r2SCAN predicts that Sr4In3Si (space group Pmm2, no. 25) has an In 5s orbital occupancy per atom of 1.4, an occupied In 5s band centre relative to EF of -5.23 eV, an In 5p orbital occupancy per atom of 2.8, an occupied In 5p band centre relative to EF of -1.45 eV, a Si 3p orbital occupancy per atom of 3.7 and an occupied Si 3p band centre relative to EF of -1.50 eV.

r2SCAN predicts that HfFeSn (space group P-62m) has a Hf 5d orbital occupancy per atom of 3.2, an occupied Hf 5d band centre relative to EF of -2.28 eV, a Fe 3d orbital occupancy per atom of 6.9, an occupied Fe 3d band centre relative to EF of -1.90 eV, a Sn 5s orbital occupancy per atom of 1.3 and an occupied Sn 5s band centre relative to EF of -8.32 eV.

r2SCAN predicts that ErPtSi (space group Pnma) has an Er 5d orbital occupancy per atom of 2.2, an occupied Er 5d band centre relative to EF of -3.12 eV, a Pt 5d orbital occupancy per atom of 8.9, an occupied Pt 5d band centre relative to EF of -4.11 eV, a Si 3p orbital occupancy per atom of 3.0 and an occupied Si 3p band centre relative to EF of -3.49 eV.

r2SCAN+rVV10 predicts that TlCaGeCl5 (space group C2/c) has a Tl 6s orbital occupancy per atom of 2.0, a DOS-weighted average of E − E_VBM over occupied Tl 6s states of -3.19 eV, a Tl 6p orbital occupancy per atom of 0.7, a Ge 4s orbital occupancy per atom of 1.9, a DOS-weighted average of E − E_VBM over occupied Ge 4s states of -5.53 eV and a Ge 4p orbital occupancy per atom of 1.6.

r2SCAN+rVV10 predicts that Ga2GeCl8 (space group C2/m, no. 12) has a Ga 4s orbital occupancy per atom of 0.9, a DOS-weighted average of E − E_VBM over occupied Ga 4s states of -8.37 eV, a Ga 4p orbital occupancy per atom of 1.5, a Ge 4s orbital occupancy per atom of 2.0, a DOS-weighted average of E − E_VBM over occupied Ge 4s states of -5.51 eV and a Ge 4p orbital occupancy per atom of 1.4.

r2SCAN predicts that Sr2Cu2TeSF2 (space group P4mm, no. 99) has a Cu 3d orbital occupancy per atom of 9.8, a DOS-weighted average of E − E_VBM over occupied Cu 3d states of -2.26 eV, a Te 5s orbital occupancy per atom of 1.8, a DOS-weighted average of E − E_VBM over occupied Te 5s states of -11.58 eV, a Te 5p orbital occupancy per atom of 5.1 and a DOS-weighted average of E − E_VBM over occupied Te 5p states of -3.01 eV.

r2SCAN predicts that ThTi2O6 (space group C2/c, no. 15) has an O 2p orbital occupancy per atom of 4.8 and a DOS-weighted average of E − E_VBM over occupied O 2p states of -1.97 eV.

r2SCAN predicts that Sc3Ga3Al2 (space group Cmcm, no. 63) has an Al 3p orbital occupancy per atom of 2.3 and an occupied Al 3p band centre relative to EF of -3.53 eV.

r2SCAN+rVV10 predicts that Tl2LaPmS4 (space group P2/m, no. 10) has a Pm 5d orbital occupancy per atom of 1.8, a S 3p orbital occupancy per atom of 4.7 and a DOS-weighted average of E − E_VBM over occupied S 3p states of -2.24 eV.

r2SCAN+rVV10 gives C24H18BrCo2KO8 (space group P-1, no. 2) a K 3p orbital occupancy per atom of 6.0, a DOS-weighted average of E − E_VBM over occupied K 3p states of -11.67 eV, a Co 3d orbital occupancy per atom of 7.5, a DOS-weighted average of E − E_VBM over occupied Co 3d states of -1.64 eV, a H 1s orbital occupancy per atom of 0.6 and a DOS-weighted average of E − E_VBM over occupied H 1s states of -6.74 eV.

r2SCAN predicts that BaTa2O6 (space group Pbam, no. 55) has a Ba 5p orbital occupancy per atom of 5.9, a DOS-weighted average of E − E_VBM over occupied Ba 5p states of -10.42 eV, a Ta 5d orbital occupancy per atom of 2.3, a DOS-weighted average of E − E_VBM over occupied Ta 5d states of -3.80 eV, an O 2p orbital occupancy per atom of 5.0 and a DOS-weighted average of E − E_VBM over occupied O 2p states of -2.41 eV.

r2SCAN gives Lu3ScO6 (space group R-3, no. 148) a Lu 5d orbital occupancy per atom of 1.2, a DOS-weighted average of E − E_VBM over occupied Lu 5d states of -2.41 eV, a Lu 4f orbital occupancy per atom of 14, a DOS-weighted average of E − E_VBM over occupied Lu 4f states of -1.46 eV, a Sc 3d orbital occupancy per atom of 1.2 and a DOS-weighted average of E − E_VBM over occupied Sc 3d states of -2.41 eV.

r2SCAN predicts that Ti6Nb3Zn (space group P21/m, no. 11) has a Ti 3d orbital occupancy per atom of 2.9, an occupied Ti 3d band centre relative to EF of -1.22 eV, a Nb 4d orbital occupancy per atom of 4.5, an occupied Nb 4d band centre relative to EF of -1.54 eV, a Zn 3d orbital occupancy per atom of 9.9 and an occupied Zn 3d band centre relative to EF of -7.09 eV.

r2SCAN+rVV10 gives MnAs4S7 (space group C2/m) a Mn 3d orbital occupancy per atom of 5.3, a DOS-weighted average of E − E_VBM over occupied Mn 3d states of -2.83 eV, an As 4s orbital occupancy per atom of 1.9, a DOS-weighted average of E − E_VBM over occupied As 4s states of -10.49 eV, an As 4p orbital occupancy per atom of 2.6 and a S 3p orbital occupancy per atom of 4.5.

r2SCAN+rVV10 predicts that RbNaCdCl4 (space group P21/m, no. 11) has a Rb 4p orbital occupancy per atom of 6.0, a DOS-weighted average of E − E_VBM over occupied Rb 4p states of -8.67 eV, a Cd 4d orbital occupancy per atom of 10, a DOS-weighted average of E − E_VBM over occupied Cd 4d states of -6.55 eV, a Cl 3p orbital occupancy per atom of 5.7 and a DOS-weighted average of E − E_VBM over occupied Cl 3p states of -1.12 eV.

r2SCAN gives V10Si6P (space group P-31m, no. 162) a V 3d orbital occupancy per atom of 4.1, an occupied V 3d band centre relative to EF of -2.21 eV, a Si 3p orbital occupancy per atom of 3.0, an occupied Si 3p band centre relative to EF of -3.95 eV, a P 3p orbital occupancy per atom of 3.5 and an occupied P 3p band centre relative to EF of -5.07 eV.

r2SCAN predicts that Li3CuP3 (space group C2/m) has a Cu 3d orbital occupancy per atom of 9.7, an occupied Cu 3d band centre relative to EF of -3.58 eV, a P 3p orbital occupancy per atom of 4.1 and an occupied P 3p band centre relative to EF of -3.84 eV.

r2SCAN gives Ca2Co2Sn2C (space group C2/m, no. 12) a Co 3d orbital occupancy per atom of 7.9, an occupied Co 3d band centre relative to EF of -2.14 eV, a Sn 5s orbital occupancy per atom of 1.6, an occupied Sn 5s band centre relative to EF of -7.69 eV, a Sn 5p orbital occupancy per atom of 3.3 and an occupied Sn 5p band centre relative to EF of -2.61 eV.

r2SCAN+rVV10 predicts that C3H8ClNO2 (space group P21/c, no. 14) has a C 2p orbital occupancy per atom of 2.5, a DOS-weighted average of E − E_VBM over occupied C 2p states of -5.37 eV, a H 1s orbital occupancy per atom of 0.6, a DOS-weighted average of E − E_VBM over occupied H 1s states of -5.71 eV, an O 2p orbital occupancy per atom of 4.4 and a DOS-weighted average of E − E_VBM over occupied O 2p states of -3.84 eV.

r2SCAN predicts that ScTi3Sb2 (space group I4mm, no. 107) has a Sc 3d orbital occupancy per atom of 2.0, an occupied Sc 3d band centre relative to EF of -1.87 eV, a Ti 3d orbital occupancy per atom of 3.0, an occupied Ti 3d band centre relative to EF of -1.43 eV, a Sb 5s orbital occupancy per atom of 1.5 and an occupied Sb 5s band centre relative to EF of -10.30 eV.

r2SCAN predicts that Hf3NiPdAuAl3 (space group P-6, no. 174) has a Hf 5d orbital occupancy per atom of 3.0, an occupied Hf 5d band centre relative to EF of -2.67 eV, a Ni 3d orbital occupancy per atom of 8.9, an occupied Ni 3d band centre relative to EF of -2.56 eV, a Pd 4d orbital occupancy per atom of 9.1 and an occupied Pd 4d band centre relative to EF of -4.40 eV.

r2SCAN gives Y3RuPt2InSn2 (space group Amm2, no. 38) a Sn 5p orbital occupancy per atom of 2.8 and an occupied Sn 5p band centre relative to EF of -2.94 eV.

r2SCAN predicts that Pr2ReC2 (space group Pnma, no. 62) has a Pr 5d orbital occupancy per atom of 2.1, an occupied Pr 5d band centre relative to EF of -2.46 eV, a Re 5d orbital occupancy per atom of 5.7, an occupied Re 5d band centre relative to EF of -3.20 eV, a C 2p orbital occupancy per atom of 3.2 and an occupied C 2p band centre relative to EF of -3.26 eV.

r2SCAN+rVV10 gives C30H22Cl2N2O4Pt (space group P-1, no. 2) a C 2p orbital occupancy per atom of 2.7, a DOS-weighted average of E − E_VBM over occupied C 2p states of -5.32 eV, an O 2p orbital occupancy per atom of 4.3, a DOS-weighted average of E − E_VBM over occupied O 2p states of -4.75 eV, a Cl 3p orbital occupancy per atom of 5.5 and a DOS-weighted average of E − E_VBM over occupied Cl 3p states of -2.31 eV.

r2SCAN predicts that Zn3Al2 (space group Fddd) has a Zn 3d orbital occupancy per atom of 10, an occupied Zn 3d band centre relative to EF of -7.90 eV, an Al 3p orbital occupancy per atom of 2.9 and an occupied Al 3p band centre relative to EF of -4.12 eV.

r2SCAN+rVV10 gives PS (space group P21/c) a P 3p orbital occupancy per atom of 3.1, a S 3p orbital occupancy per atom of 4.4 and a DOS-weighted average of E − E_VBM over occupied S 3p states of -3.16 eV.

r2SCAN+rVV10 gives K3LuAs2 (space group Ibam, no. 72) a K 3p orbital occupancy per atom of 6.0, a DOS-weighted average of E − E_VBM over occupied K 3p states of -14.62 eV, a Lu 5d orbital occupancy per atom of 2.0, a Lu 4f orbital occupancy per atom of 14, a DOS-weighted average of E − E_VBM over occupied Lu 4f states of -4.26 eV and an As 4s orbital occupancy per atom of 1.6.

r2SCAN+U gives TlPuCl6 (space group R-3, no. 148) a Cl 3p orbital occupancy per atom of 5.2 and a DOS-weighted average of E − E_VBM over occupied Cl 3p states of -1.58 eV.

r2SCAN predicts that Ni6SnSe2 (space group I4mm, no. 107) has a Se 4p orbital occupancy per atom of 4.5 and an occupied Se 4p band centre relative to EF of -5.12 eV.

r2SCAN gives La4Mg3 (space group I4/mmm, no. 139) a La 5d orbital occupancy per atom of 2.5, an occupied La 5d band centre relative to EF of -0.90 eV, a La 4f orbital occupancy per atom of 0.1 and an occupied La 4f band centre relative to EF of -0.54 eV.

r2SCAN predicts that Sr5Rh2Ag2 (space group Cmce, no. 64) has a Rh 4d orbital occupancy per atom of 9.0, an occupied Rh 4d band centre relative to EF of -1.45 eV, an Ag 4d orbital occupancy per atom of 9.9 and an occupied Ag 4d band centre relative to EF of -4.98 eV.

r2SCAN predicts that TbCu4Au (space group F-43m) has a Tb 5d orbital occupancy per atom of 2.7, an occupied Tb 5d band centre relative to EF of -2.93 eV, a Cu 3d orbital occupancy per atom of 9.7, an occupied Cu 3d band centre relative to EF of -3.05 eV, an Au 5d orbital occupancy per atom of 9.6 and an occupied Au 5d band centre relative to EF of -4.84 eV.